Calculated properties

crystal  system  functional  theoretical electronic band gap [eV]
YTeI  sheet, on the lattice of BiTeI  HSE06  2.8